Calculated properties

Ti2Ru in Cmcm, neutral Ti-on-Ru antisite, 36-atom cell / mBEEF / average DOS within approximately ±0.4 eV of the Fermi level: 0.816 states/eV per atom
Sc8Se in P-62m, neutral Sc vacancy (13-fold site), 27-atom cell / r2SCAN / average DOS within approximately ±0.4 eV of the Fermi level: 1.141 states/eV per atom
LaPd4Sn2 in P42/mnm / r2SCAN / average DOS within approximately ±0.4 eV of the Fermi level: 0.538 states/eV per atom
ordered Sn₀.₆Ge₀.₄Se₂ in P-3m1 / r2SCAN+rVV10 (remark: doubtful: it relaxed to a cell whose proportions differ from the given one's by over 8%) / average DOS within approximately ±0.4 eV of the Fermi level: 0.179 states/eV per atom
VSnS₄ in Imma / LDA / average DOS within approximately ±0.4 eV of the Fermi level: 0.568 states/eV per atom / spin polarization near E_F: 37.80 % / maximum spin magnetic moment on a single atom: 0.836 μ_B
B₃NPAs in Cm, V_B⁰ center (next to 2 N), 24 atoms/cell / OFR2 / average DOS within approximately ±0.4 eV of the Fermi level: 0.186 states/eV per atom
Ti2CAs in P63/mmc / LAK / average DOS within approximately ±0.4 eV of the Fermi level: 0.545 states/eV per atom
Ca8Ga2Si in C2/m / WC / average DOS within approximately ±0.4 eV of the Fermi level: 0.618 states/eV per atom
Ta₄Nb₂Si₂C₇P in Pm, closely spaced impurity pair / HSE06 / average DOS within approximately ±0.4 eV of the Fermi level: 0.193 states/eV per atom
In3S4 in I41/amd, Fe substituting for In (4-fold site), 1 in 12 / r2SCAN / average DOS within approximately ±0.4 eV of the Fermi level: 0.274 states/eV per atom / spin polarization near E_F: -22.96 % / total magnetization of the cell: 2.863 μ_B / maximum spin magnetic moment on a single atom: 3.028 μ_B
Nb₂Ta₂VAl in C2/m / SCAN / average DOS within approximately ±0.4 eV of the Fermi level: 0.929 states/eV per atom
Ca3Hf2TaN6 in C2/m / LDA / average DOS within approximately ±0.4 eV of the Fermi level: 0.158 states/eV per atom
MgRuIn₂ in Cmcm / r2SCAN+rVV10 / average DOS within approximately ±0.4 eV of the Fermi level: 0.383 states/eV per atom
MgLa4Co in F-43m, Ni substituting for Co, 1 in 4 / PBEsol / average DOS within approximately ±0.4 eV of the Fermi level: 1.150 states/eV per atom
La₃Pd₅Si in C2/m / r2SCAN+SOC / average DOS within approximately ±0.4 eV of the Fermi level: 0.487 states/eV per atom
Sr₂Mg₄SnGe₃ in C222, Ca_Sr center, 1 out of 6 / r2SCAN+SOC (remark: doubtful) / average DOS within approximately ±0.4 eV of the Fermi level: 0.175 states/eV per atom